First-principles data

| formula | space group | theory | theoretical direct band gap [eV] |
|---|---|---|---|
| SbCl₅ | P6₃/mmc | HSE06 hybrid DFT | 2.91 |